[rev-vdW-DF2] Zr₂N₂AtI (#15): alloy formation enthalpy from the Pmmn parent compounds ZrNAt and ZrNI = -0.316 meV atom⁻¹